Compound  Symmetry  Case  Method  Remark  Result
otherwise H-covered Ge(111)  -  reaction Br* + H* → HBr(g) (recombinative desorption) at two neighbouring top atoms (Ge-Br and Sn-H), 1.25 nm² cell  HSE06-D3(BJ)//r2SCAN+rVV10  not checked against measurements  reaction energy (to the separated products) 2.25 eV
corundum (aluminum(III) oxide)  -  Zn–Hf defect pair (Zn(Al)–Hf(Al)), charge 0, atom: Zn with 6 O at 1.90 to 2.31 Å, part of the defect  r2SCAN ΔSCF  such values missed their lab check, which had only other elements  core-level Zn 2p binding-energy shift (relative to Zn on Al's site at charge -1) 0.74 eV; initial-state part of the Zn 2p shift (relative to Zn on Al's site at charge -1) 0.86 eV; final-state (screening) part of the Zn 2p shift (relative to Zn on Al's site at charge -1) -0.12 eV
F-terminated monoclinic HfO₂(001) (7.6 bridging F/nm²)  -  Si atom (in SiH3; bonded to 3 H, and to O of the surface) of reacted trisilylamine (split into H6NSi2 (on Hf) and SiH3 (on O)), at a coverage of 0.95/nm²  r2SCAN+rVV10  one of several forms of this termination; the surface is metastable, as it has a lower form; other products may be lower  shortest bond length Si-H 1.47 Å; longest bond length Si-H 1.51 Å; bond length Si-O (to the surface) 1.66 Å; height above the adsorbate-free surface's top heavy atom 1.3 Å
α-cristobalite SiO₂(101) with a single-silanol density of 4.9 nm⁻²  -  band of the O-H stretch of weakly hydrogen-bonded OH bonded to Si (the lower in wavenumber of 2 such; 2 modes per cell) at the reacting site before the step O-H* + SiMe3(OMe) → O-SiMe2(OMe)* + CH4, slab model with a cell area of 1.6 nm²  PBEsol  not checked against measurements  infrared intensity (per cell, field normal to the surface) 29 km/mol
surface reaction NH₂* + O* ⟶ NH* + OH* on the Ir(100) slab  -  -  harmonic transition-state theory on r2SCAN+rVV10//rev-vdW-DF2  the same calculation in rev-vdW-DF2 missed its lab check on barriers; a lower minimum lies just before the saddle  log10 of the forward rate constant in s⁻¹ (200 °C, per site at unit coverages) 10.4; log10 of the forward rate constant in s⁻¹ (300 °C, per site at unit coverages) 10.8; log10 of the forward rate constant in s⁻¹ (400 °C, per site at unit coverages) 11.0
Rh(CH₂CHCH₂)(CO)₂* → Rh(CH₂CHCH₂)(CO)* + CO* on Rh(211) precovered with 11.2 H atoms/nm²  -  periodic surface cell of 1.07 square nanometres  harmonic transition-state theory on RPBE//rev-vdW-DF2  may be too fast, as any rise to the separated fragments isn't counted  log10 of the forward rate constant in s⁻¹ (200 °C) 11.0; log10 of the forward rate constant in s⁻¹ (300 °C) 11.4; log10 of the forward rate constant in s⁻¹ (400 °C) 11.6; log10 of the reaction probability per collision from the gas (300 °C, if the layer doesn't block it) 0.0
fragmentation of cyclo[CH(SiH)CHCHCHCH] into Cp and SiH (all species adsorbed) on the (210) plane of HfSi (Si termination, axes ordered b < c < a)  -  -  r2SCAN+rVV10//rev-vdW-DF2  not checked against measurements  reaction energy (each species adsorbed separately) -0.35 eV
Ti₂AlN  P6₃/mmc  mode I cleavage on (0001), MAX phase, fracture between planes separated by 2.24 Å, exposing Ti on one face and Al on the other  PBEsol on rescaled r2SCAN geometries  not checked against measurements  relaxed work of separation (both faces together, in the 1×1 cell) 4.72 J/m²; rigid work of separation (both faces together, unrelaxed) 4.73 J/m²; peak traction (in rigid separation, estimated at r2SCAN's peak opening) 27.9 GPa
NiSi (nickel monosilicide)  Pnma  migration of the Br interstitial, stable site: Br in place of Si, Si pushed out, slowest path, the [001] direction  r2SCAN+rVV10 + harmonic transition-state theory on rescaled r2SCAN geometries and vibrations  not checked against measurements; the small cell strains the interstitial, raising its energy; the small cell strains the saddle, raising its energy; one saddle of the network is mostly a move of host atoms, with an assumed prefactor; most of the impurity would be trapped at vacancies, so a measured diffusivity would be lower; reaching this path from the most stable site may cost more  log10 of the diffusivity in m²/s (100 °C) -37.6; log10 of the diffusivity in m²/s (400 °C) -23.9; log10 of the diffusivity in m²/s (800 °C) -17.7; activation energy of diffusion (Arrhenius slope at 400 °C) 2.25 eV; log10 of the diffusion prefactor D0 in m²/s (400 °C) -7.1
the gas-phase dissociative ionization e⁻ + Zn(SMe) → Zn + SMe⁺ (rearranged) + 2 e⁻  -  -  CCSD(T)//ωB97X-D3(BJ)  not checked against measurements  thermochemical threshold energy at 0 K 8.83 eV
hexagonal La2O3  P-3m1  Y on La's site next to Y on La's site, charge -1, spin 1/2, about C1 symmetry, nucleus: La with 7 O at 2.31 to 2.74 Å, 3.97 Å from the atom with the most spin  PBEsol on HSE06 geometries  the defect's images may have set the spin's place; the isotropic part lacks core polarization  isotropic ¹³⁹La hyperfine coupling a 14.1 MHz; axial ¹³⁹La hyperfine coupling b (A∥ = a + 2b) 0.36 MHz
initially unpassivated gold (111) surface with chlorine adsorbed to an areal density of 4.6 atoms/nm²  -  in-plane supercell area: 0.87 nm2  r2SCAN+rVV10  this method missed its lab check on level shifts  work function 5.97 eV; change in work function from the unmodified surface 0.70 eV
Nb₂O₅ in non-crystalline form  -  reaction Nb-O + NH3 → Nb-NH2 + H-O of one molecule with one Nb-O bond, for one representative 2 Å Nb–O bond, attacked Nb coordinated by 6 O, leaving O by 2 Nb, Nb–O–Nb angle 148°  PBE0-D3(BJ) on r2SCAN+rVV10 geometries  a learned potential made the glass  calculated gap of the cell at Γ (before the molecule comes) 4.87 eV; calculated gap of the cell at Γ (with the molecule beside it, before it reacts) 4.90 eV
INT1 for H₃PO₄-aided hydrolysis of the Ge–Si bond in GeH(SiH₃)(OH)–SiH₃ (SiGe cluster model) in water  -  3 further explicit waters, etchant at 1 mol/L, direct path with no adduct; at this point: with the bond broken and a new group on the center  B3LYP-D4/C-PCM  -  Ge-Si distance (bond to the leaving group) 4.078 Å
regular Si-Si bond with added H and F near the interface of SiO2 on Si0.75Ge0.25(001) strained to Si  -  1.6 Å from interface 1 on the Si₀.₇₅Ge₀.₂₅ side  r2SCAN  one site in one model; its depth differs with its charge; not checked against measurements  binding energy (positive if bound) relative to a free H atom and a free F atom (charge 0 before and after) 7.09 eV; binding energy (positive if bound) relative to a free H atom and a free F atom (Fermi level at the VBM of Si0.75Ge0.25) 7.09 eV; binding energy (positive if bound) relative to a free H atom and a free F atom (Fermi level at mid-gap of Si0.75Ge0.25) 7.09 eV; binding energy (positive if bound) relative to a free H atom and a free F atom (Fermi level at the CBM of Si0.75Ge0.25) 7.09 eV
Ge(110) capped by a monolayer of F, one on each topmost Ge  -  etch step (*Ge)GeF3 + Br(g) → *Ge• + GeBrF3(g) (Br• breaking the last Ge-Ge back bond; once the site has reacted with 2 F2), in-plane supercell area: 1.36 nm2  HSE06-D3(BJ)//r2SCAN+rVV10 with a ωB97M-V cluster correction  not checked against measurements; other bonds change too  desorption energy of the gaseous product 0.49 eV